Computed values

Task: estimate the r2SCAN meta-GGA result for Pd8Si2As (C2/m).
Answer: volume-normalised absorption cross-section of a small spherical particle in water over 400–700 nm 18 μm²/μm³ and volume-normalised absorption cross-section of a small spherical particle in water over 700–1350 nm 6.3 μm²/μm³

Task: estimate the r2SCAN meta-GGA result for Ba3RhCu (P21/m).
Answer: volume-normalised absorption cross-section of a small spherical particle in water over 400–700 nm 23 μm²/μm³ and volume-normalised absorption cross-section of a small spherical particle in water over 700–1350 nm 7.2 μm²/μm³

Q: What does r2SCAN meta-GGA give for Mg4PdAg (F-43m)?
A: The volume-normalised absorption cross-section of a small spherical particle in water over 400–700 nm is 14 μm²/μm³ and the volume-normalised absorption cross-section of a small spherical particle in water over 700–1350 nm is 3.2 μm²/μm³.

Q: What does r2SCAN meta-GGA give for NbNiCu (P-6m2)?
A: The volume-normalised absorption cross-section of a small spherical particle in water over 400–700 nm is 9.3 μm²/μm³ and the volume-normalised absorption cross-section of a small spherical particle in water over 700–1350 nm is 4.4 μm²/μm³.